Computed values

We ran PET-OMat-S (machine-learned potential) on In3GaPSb3 (R3m) (at 2 gigapascals) and found that its lowest zone-centre optic mode frequency (negative when imaginary) is 24.32 cm^-1.